formula; system; theory; remark; result
amorphous Al2O3 with 7.2 OH per nm²; "reaction [C4H9O3P]H* + MoO2Cl2 → [C4H9O3P]MoOCl2(OH)* at a full inhibitor layer of butylphosphonic acid (bound by BuPO3H2 + OH* → PC4H10O3* + H2O; 5.4 per nm²), 1.11 nm² cell, gas at 10 Pa"; transition-state theory on r2SCAN+rVV10; "not checked against measurements; an unconfirmed saddle; one patch of a glass that a learned potential made; the reference layer relaxed to a lower form; the slab has a lower form; with estimated vibrations"; "Arrhenius parameter Ea for the rate constant from the adsorbed state at 400 °C 1.28 eV; log10 of the first-order pre-exponential factor for reaction of the adsorbed species in s⁻¹ at 400 °C 12.4; lg(k/s⁻¹) for the reaction starting from the adsorbed state, 400 °C 2.8; log kb (base 10, backward reaction, s⁻¹) at 400 °C 6.2; log10 of the site-normalised forward rate (s⁻¹) at 400 °C, reverse step neglected -7.2"
bare Ru(0001); "reaction MoO2Cl2 → MoOCl2* + O* at a full inhibitor layer of ethanol (bound by EtOH → C2H5O* + ½ H2; 5.7 per nm²), less one molecule per cell,, 1.57 nm² cell, gas at 10 Pa"; transition-state theory on rev-vdW-DF2//r2SCAN+rVV10; "not checked against measurements; from a constrained structure, not a true saddle; its electronic state is in doubt; the adsorbed precursor is ionized, so this holds only at about one per cell; the inhibitors move aside, over an unknown barrier; the rate leaves out the wait in a deeper state, so may be far too fast; the top may be a constrained point on the way into the layer; with estimated vibrations"; "Arrhenius parameter Ea for the rate constant from the adsorbed state at 400 °C 0.08 eV; lg(k/s⁻¹) for the reaction starting from the adsorbed state, 400 °C 11.6"
amorphous SiO2 with 4.1 OH per nm²; "reaction O-H* + HfCp(NMe2)3 → O-Hf(C5H5)(NMe2)2* + HNMe2 (HfCp(NMe2)3 = (cyclopentadienyl)tris(dimethylamido)hafnium) at a full inhibitor layer of 2,2,6,6-tetramethyl-3,5-heptanedione (enol) (bound by Hthd + OH* → C11H19O2* + H2O; 1.4 per nm²), 1.45 nm² cell, gas at 10 Pa"; transition-state theory on ωB97M-V//r2SCAN+rVV10; "not checked against measurements; one patch of a glass that a learned potential made; the reference layer relaxed to a lower form; the slab has a lower form; with estimated vibrations"; "Arrhenius parameter Ea for the rate constant from the adsorbed state at 250 °C 1.25 eV; lg(k/s⁻¹) for the reaction starting from the adsorbed state, 250 °C -2.5; log kb (base 10, backward reaction, s⁻¹) at 250 °C 7.8; log10 of the reactive sticking coefficient at 250 °C -12.3"
a-TiO2 (4.1 OH/nm²); "reaction [C6H6N]* + MoO2Cl2 → Cl* + [C6H6N]MoO2Cl at a full inhibitor layer of aniline (bound by aniline + OH* → C6H6N* + H2O; 2.7 per nm²), less one molecule per cell,, surface cell area 1.46 nm², p = 10 Pa"; transition-state theory on r2SCAN+rVV10; "not checked against measurements; a higher saddle may lie on the way; an unconfirmed saddle; one patch of a glass that a learned potential made; with estimated vibrations"; "Arrhenius parameter Ea for the rate constant from the adsorbed state at 400 °C 0.69 eV; log10 of the first-order pre-exponential factor for reaction of the adsorbed species in s⁻¹ at 400 °C 13.2; lg(k/s⁻¹) for the reaction starting from the adsorbed state, 400 °C 8.1; log kb (base 10, backward reaction, s⁻¹) at 400 °C 9.3; log10 of the reactive sticking coefficient at 400 °C -0.1"
bare tungsten(110); "reaction Ru(EtCp)2 → C14H17Ru* + H* (by C-H scission; Ru(EtCp)2 = bis(ethylcyclopentadienyl)ruthenium) at a full inhibitor layer of butylphosphonic acid (bound by BuPO3H2 → PC4H10O3* + ½ H2; 5.4 per nm²), surface cell area 1.48 nm², p = 10 Pa"; transition-state theory on optB88-vdW//r2SCAN+rVV10; "not checked against measurements; a structure isn't fully relaxed; from a constrained structure, not a true saddle; the inhibitors move aside, over an unknown barrier; with estimated vibrations"; "Arrhenius parameter Ea for the rate constant from the adsorbed state at 250 °C 6.22 eV; lg(k/s⁻¹) for the reaction starting from the adsorbed state, 250 °C -47.3; log10 of the reactive sticking coefficient at 250 °C -59.3"
amorphous HfO2 with 6.7 OH per nm²; reaction O-H* + InMe3 → O-InMe2* + CH4 (InMe3 = trimethylindium), 1.19 nm² cell, gas at 10 Pa; transition-state theory on r2SCAN+rVV10; "this method missed its lab check on sticking probabilities; one patch of a glass that a learned potential made"; "Arrhenius parameter Ea for the rate constant from the adsorbed state at 250 °C 0.33 eV; log10 of the first-order pre-exponential factor for reaction of the adsorbed species in s⁻¹ at 250 °C 12.5; lg(k/s⁻¹) for the reaction starting from the adsorbed state, 250 °C 9.4; log kb (base 10, backward reaction, s⁻¹) at 250 °C 0.4; log10 of the reactive sticking coefficient at 250 °C 0.0"
bare molybdenum(110); "reaction MoO2Cl2 → MoO2Cl2* (between the inhibitors) at a full inhibitor layer of trimethoxy(propyl)silane (bound by Si(nPr)(OMe)3 → SiC5H13O2* + CH2O* + ½ H2; 2.0 per nm²), surface cell area 1.54 nm², p = 10 Pa"; transition-state theory on optB88-vdW//r2SCAN+rVV10; "not checked against measurements; from a constrained structure, not a true saddle; the adsorbed precursor is ionized, so this holds only at about one per cell; the top may be a constrained point on the way into the layer; with estimated vibrations"; "Arrhenius parameter Ea for the rate constant from the adsorbed state at 400 °C 0.11 eV; lg(k/s⁻¹) for the reaction starting from the adsorbed state, 400 °C 11.0"
amorphous Si3N4 surface with 4.3 NH2 nm⁻² and 4.3 NH nm⁻²; "reaction Mo(CO)6 → Mo(CO)5* + CO at a full inhibitor layer of 2,2,6,6-tetramethyl-3,5-heptanedione (enol) (bound by Hthd + NH2* → C11H19O2* + NH3; 1.7 per nm²), less one molecule per cell,, surface cell area 1.16 nm², p = 10 Pa"; transition-state theory on rev-vdW-DF2//r2SCAN+rVV10; "not checked against measurements; its edge-sharing tetrahedra may be unusually reactive; one patch of a glass that a learned potential made; the reference layer relaxed to a lower form; the slab has a lower form; with estimated vibrations"; "Arrhenius parameter Ea for the rate constant from the adsorbed state at 250 °C 1.26 eV; lg(k/s⁻¹) for the reaction starting from the adsorbed state, 250 °C 0.0; log kb (base 10, backward reaction, s⁻¹) at 250 °C 8.8; log10 of the reactive sticking coefficient at 250 °C -12.6"
AlN(0001), with NH2 on three in four of the top Al atoms and NH3 on the rest; reaction NH2* + butanal → N=C4H8* + H2O, 1.00 nm² cell, gas at 10 Pa; transition-state theory on r2SCAN+rVV10; "this method missed its lab check on sticking probabilities; a higher saddle may lie on the way; a lower path may exist; a lower, reacted state exists; other bonds change too; the polar slab has an unscreened field; with estimated vibrations"; "Arrhenius parameter Ea for the rate constant from the adsorbed state at 250 °C 1.98 eV; log10 of the first-order pre-exponential factor for reaction of the adsorbed species in s⁻¹ at 250 °C 10.7; lg(k/s⁻¹) for the reaction starting from the adsorbed state, 250 °C -8.4; log kb (base 10, backward reaction, s⁻¹) at 250 °C -2.8; log10 of the reactive sticking coefficient at 250 °C -21.0"
Cu2O(100) with 5.6 bridging OH per nm² (a model of copper's native oxide); reaction OH* + H2 → H* + H2O, 1.43 nm² cell, gas at 10 Pa; transition-state theory on r2SCAN+rVV10; this method missed its lab check on barriers; "Arrhenius parameter Ea for the rate constant from the adsorbed state at 250 °C 1.00 eV; log10 of the first-order pre-exponential factor for reaction of the adsorbed species in s⁻¹ at 250 °C 10.5; lg(k/s⁻¹) for the reaction starting from the adsorbed state, 250 °C 0.9; log kb (base 10, backward reaction, s⁻¹) at 250 °C 10.1; log10 of the reactive sticking coefficient at 250 °C -11.4"
clean (100)-oriented TiN surface; "reaction MoCl5 → MoCl4* + Cl* at a full inhibitor layer of CF3COOH (bound by CF3COOH → C2O2F3* + ½ H2; 5.6 per nm²), surface cell area 1.78 nm², p = 10 Pa"; transition-state theory on optB88-vdW//r2SCAN+rVV10; "not checked against measurements; from a constrained structure, not a true saddle; with estimated vibrations"; "Arrhenius parameter Ea for the rate constant from the adsorbed state at 400 °C 2.76 eV; lg(k/s⁻¹) for the reaction starting from the adsorbed state, 400 °C -9.9; log10 of the reactive sticking coefficient at 400 °C -24.3"
hydroxylated monoclinic ZrO2(-111), with 4.5 bridging OH per nm²; "reaction O-H* + Ru(EtCp)2 → O-Ru(EtCp)* + EtCpH (Ru(EtCp)2 = bis(ethylcyclopentadienyl)ruthenium) at a full inhibitor layer of butanal (bound by butanal + H* → C4H9O*; 3.0 per nm²), less one molecule per cell,, 1.33 nm² cell, gas at 10 Pa"; transition-state theory on HSE06-D3(BJ)//r2SCAN+rVV10; "not checked against measurements; an unconfirmed saddle; with estimated vibrations"; "Arrhenius parameter Ea for the rate constant from the adsorbed state at 250 °C 2.66 eV; lg(k/s⁻¹) for the reaction starting from the adsorbed state, 250 °C -13.1; log10 of the reactive sticking coefficient at 250 °C -20.0"
bare Cu(111); "reaction Ta(NMe2)5 → C10H29N5Ta* + H* (by C-H scission; Ta(NMe2)5 = pentakis(dimethylamido)tantalum) at a full inhibitor layer of acetylacetone (enol) (bound by Hacac → C5H7O2* + ½ H2; 2.7 per nm²), 1.48 nm² cell, gas at 10 Pa"; transition-state theory on r2SCAN+rVV10; "not checked against measurements; an unconfirmed saddle; the inhibitors move aside, over an unknown barrier; with estimated vibrations"; "Arrhenius parameter Ea for the rate constant from the adsorbed state at 250 °C 1.37 eV; log10 of the first-order pre-exponential factor for reaction of the adsorbed species in s⁻¹ at 250 °C 14.1; lg(k/s⁻¹) for the reaction starting from the adsorbed state, 250 °C 0.9; log10 of the reactive sticking coefficient at 250 °C -13.2"
(2×1)-reconstructed Si0.5Ge0.5(100) with each dimer atom capped by one Cl; reaction Cl* + GeH4 → H* + GeH3Cl, surface cell area 1.22 nm², p = 10 Pa; transition-state theory on optB88-vdW//r2SCAN+rVV10; "r2SCAN+rVV10 missed its lab check on sticking probabilities; one random arrangement of the alloy"; "Arrhenius parameter Ea for the rate constant from the adsorbed state at 250 °C 1.24 eV; lg(k/s⁻¹) for the reaction starting from the adsorbed state, 250 °C -1.0; log kb (base 10, backward reaction, s⁻¹) at 250 °C 3.0; log10 of the reactive sticking coefficient at 250 °C -13.5"